r2SCAN+rVV10 predicts that the removal of one surface atom as GeF4(g) on mixed H/F-terminated Ge(111), made from the one-H-per-top-Ge-atom surface by replacing 7.2 H per nm² with F (1.25 nm² cell) (remark: not checked against measurements; an upper bound) has an energy cost of removal at the easiest site found, with any ligands abstracted from the surface of 4.15 eV.